Computed values

Ba<sub>2</sub>Pd<sub>4</sub>InGe (space group P-3m1) by r2SCAN → PDOS(E<sub>F</sub>) of barium 5d orbitals per eV per atom of Ba 0.45, PDOS(E<sub>F</sub>) of palladium 4d orbitals per eV per atom of Pd 0.26, PDOS(E<sub>F</sub>) of indium 5s orbitals per eV per atom of In 0.085, PDOS(E<sub>F</sub>) of indium 5p orbitals per eV per atom of In 0.59, PDOS(E<sub>F</sub>) of germanium 4s orbitals per eV per atom of Ge 0.037, PDOS(E<sub>F</sub>) of germanium 4p orbitals per eV per atom of Ge 0.75